At the DD-RSH-CAM level, Pt at the Mo position (PtMo) in 2H-molybdenum ditelluride [#194] shows a nearest-neighbour Pt–Te distance, charge state -2 of 2.59 Å and an off-center displacement of Pt (charge state -2) of 0.79 Å.